Computed values

Task: estimate the optB88-vdW on rev-vdW-DF2 geometries result for an ordered monolayer of the amine C8H19N (R-NH2 → RNH2*, R = octyl) on adsorbate-free W2N(001) (tetragonal, β-Mo2N prototype) (5.46 molecules per nm², 1 per cell) (remark: not checked against measurements; noisy by about 0.05 eV).
Answer: substrate workfunction (WF) before SAM deposition 4.23 eV

Task: estimate the optB88-vdW on rev-vdW-DF2 geometries result for an ordered monolayer of the phosphonic acid C10H6F17O3P (R-PO(OH)2 → RPO3H* + ½ H2, R = 1H,1H,2H,2H-perfluorodecyl) on clean Ti(0001) single-crystal surface (2.69 molecules per nm², 1 per cell) (remark: not checked against measurements; r2SCAN+rVV10's magnetism here may be an artefact; noisy by about 0.05 eV).
Answer: substrate workfunction (WF) before SAM deposition 4.58 eV

Task: estimate the BEEF-vdW on rev-vdW-DF2 geometries result for an ordered monolayer of the amine C8H19N (R-NH2 → RNH2*, R = octyl) on bare Ir(111) (4.49 molecules per nm², 2 per cell) (remark: not checked against measurements).
Answer: substrate workfunction (WF) before SAM deposition 5.72 eV

Q: What does BEEF-vdW on rev-vdW-DF2 geometries give for an ordered monolayer of the carboxylic acid C12H25NO2 (R-COOH → RCOO* + ½ H2, R = 11-aminoundecyl) on bare Mo(110) (4.09 molecules per nm², 2 per cell) (remark: not checked against measurements)?
A: The substrate workfunction (WF) before SAM deposition is 4.80 eV.

Task: estimate the optB88-vdW on rev-vdW-DF2 geometries result for an ordered monolayer of the alkyne C14H26 (R-C≡CH → RCC* + ½ H2, R = dodecyl) on bare NiAl(110) (3.46 molecules per nm², 2 per cell) (remark: not checked against measurements; noisy by about 0.05 eV).
Answer: substrate workfunction (WF) before SAM deposition 4.90 eV

Q: What does r2SCAN+rVV10 on rev-vdW-DF2 geometries give for an ordered monolayer of the phosphonic acid C4H11O3P (R-PO(OH)2 → RPO3H* + ½ H2, R = butyl) on bare Al(111) (4.84 molecules per nm², 1 per cell) (remark: not checked against measurements)?
A: The substrate workfunction (WF) before SAM deposition is 4.21 eV.

Task: estimate the optB88-vdW on rev-vdW-DF2 geometries result for an ordered monolayer of the thiol C18H38S (R-SH → RS* + ½ H2, R = octadecyl) on bare W(110) (4.04 molecules per nm², 2 per cell) (remark: not checked against measurements; noisy by about 0.05 eV).
Answer: substrate workfunction (WF) before SAM deposition 5.07 eV

Q: What does rev-vdW-DF2 give for an ordered monolayer of the thiol C18H38S (R-SH → RS* + ½ H2, R = octadecyl) on clean Cu(110) single-crystal surface (3.72 molecules per nm², 1 per cell) (remark: not checked against measurements)?
A: The substrate workfunction (WF) before SAM deposition is 4.73 eV.